Computed values

At the r2SCAN+U level, CoKMn2O6 (Cmcm, #63) shows a thermal-conductivity-weighted median phonon mean free path Λ50 at room temperature (Boltzmann transport, r2SCAN with Hubbard U) of 28.6 nm and a relative weight of four-phonon processes in the scattering of heat-conducting phonons at room temperature (r2SCAN+U Boltzmann transport) of 9.0 %.
At the r2SCAN+U level, SrCu2O3 (Cmmm) shows a thermal-conductivity-weighted median phonon mean free path Λ50 at room temperature (Boltzmann transport, r2SCAN with Hubbard U) of 18.8 nm and a relative weight of four-phonon processes in the scattering of heat-conducting phonons at room temperature (r2SCAN+U Boltzmann transport) of 6.0 %.
At the r2SCAN+U level, AgLaMn2O9Sr3 (P3, #143) shows a thermal-conductivity-weighted median phonon mean free path Λ50 at room temperature (Boltzmann transport, r2SCAN with Hubbard U) of 26.6 nm and a relative weight of four-phonon processes in the scattering of heat-conducting phonons at room temperature (r2SCAN+U Boltzmann transport) of 7.4 %.
At the r2SCAN+U level, BaCuO4 (P-1, #2) shows a thermal-conductivity-weighted median phonon mean free path Λ50 at room temperature (Boltzmann transport, r2SCAN with Hubbard U) of 23.7 nm and a relative weight of four-phonon processes in the scattering of heat-conducting phonons at room temperature (r2SCAN+U Boltzmann transport) of 11.3 %.
At the r2SCAN+U level, Sr7Mn4O15 (I4/mmm) shows a thermal-conductivity-weighted median phonon mean free path Λ50 at room temperature (Boltzmann transport, r2SCAN with Hubbard U) of 39.6 nm and a relative weight of four-phonon processes in the scattering of heat-conducting phonons at room temperature (r2SCAN+U Boltzmann transport) of 6.4 %.
At the r2SCAN+U level, CuO14S2Te2Y2 (P-1, #2) shows a thermal-conductivity-weighted median phonon mean free path Λ50 at room temperature (Boltzmann transport, r2SCAN with Hubbard U) of 16.9 nm and a relative weight of four-phonon processes in the scattering of heat-conducting phonons at room temperature (r2SCAN+U Boltzmann transport) of 16.2 %.
At the r2SCAN+U level, FO2W (C2/c, #15) shows a thermal-conductivity-weighted median phonon mean free path Λ50 at room temperature (Boltzmann transport, r2SCAN with Hubbard U) of 11.4 nm, a relative weight of four-phonon processes in the scattering of heat-conducting phonons at room temperature (r2SCAN+U Boltzmann transport) of 13.5 % and a gain in phonon thermal conductivity at room temperature with a single isotope per element (r2SCAN with a Hubbard U) of 0.2 %.
At the r2SCAN+U level, NiO3Pt (C2/m, #12) shows a thermal-conductivity-weighted median phonon mean free path Λ50 at room temperature (Boltzmann transport, r2SCAN with Hubbard U) of 87.8 nm and a relative weight of four-phonon processes in the scattering of heat-conducting phonons at room temperature (r2SCAN+U Boltzmann transport) of 15.5 %.